Calculated properties

## reaction Nb(CH3O)5(g) + 4 SiH3Cl(g) → NbSi2(s) + 2 SiCl2(g) + 5 CO(g) + 27/2 H2(g)
r2SCAN+rVV10//rev-vdW-DF2 results
remark: this method missed its lab check, putting depositions too far uphill
reaction energy from total electronic energies: 13.69 eV
thermodynamic driving force as ΔG of reaction at 200 °C, each gas at 1 bar: 2.25 eV
thermodynamic driving force as ΔG of reaction at 300 °C, each gas at 1 bar: 0.31 eV
thermodynamic driving force as ΔG of reaction at 400 °C, each gas at 1 bar: -1.64 eV